| compound | system | theory | remark | atoms-in-molecules (AIM) charge on F in the ground state [e] | QTAIM charge of F in the presence of the core hole, including the hole's charge [e] | number of electrons gained by the adsorbate on core-hole formation from Bader analysis, which overestimates the charge transfer |
|---|---|---|---|---|---|---|
| fluorinated (001)-oriented m-HfO2 slab with 7.6 bridge-bonded F atoms per nm² | F atom (bonded to Hf of the surface) of reacted ClF3 (split into ClF2 (on O) and F (on Hf)), coverage 0.95 per nm² | r2SCAN on r2SCAN+rVV10 geometries | one of several forms of this termination; the surface is metastable, as it has a lower form; other products may be lower | -0.67 | 0.03 | 0.22 |